Simulation summary

Ge3 Sn1 (11-20) (P3m1, No. 156), 6.2 Å slab, dangling bonds saturated with H by WC -> EA 3.0 eV